Task: estimate the DFT (PBEsol) result for SnMg₂Ge₂O₈ (space group No. 12).
Answer: S-wave velocity of the polycrystalline material 3.089 km s⁻¹ and Debye characteristic temperature from elastic data 464.9 K